DFT results

Q: What does TASK give for CaAl4As4Se (R3m)?
A: The hole mass (harmonic mean over directions) is 0.434 m_e.

Q: What does r2SCAN meta-GGA give for Zn7S2Se3Te2 (R3m)?
A: The hole mass (harmonic mean over directions) is 0.311 m_e.

Q: What does r2SCAN-L give for AlB4N5 (R3m)?
A: The hole mass (harmonic mean over directions) is 0.975 m_e.

Task: estimate the r2SCAN meta-GGA result for AgAlSeTe (I2_12_12_1).
Answer: hole mass (harmonic mean over directions) 0.481 m_e